With DFT (PBEsol), we obtain for Ti4MoIr3 (I4/mmm) (on the lattice of Hf4MoIr3) a calculated E_gap of 0.00 eV.
With HSE06 hybrid DFT, we obtain for La3YLu2O9 (P3m1) a calculated E_gap of 5.38 eV.
Calculations on In2Si2S5O (Cm) (on the lattice of Al2Si2S5O) with HSE06 hybrid DFT yield a calculated E_gap of 2.17 eV.
Calculations on Zr2TiAg3 (P4/mmm) with DFT (PBEsol) yield a calculated E_gap of 0.00 eV.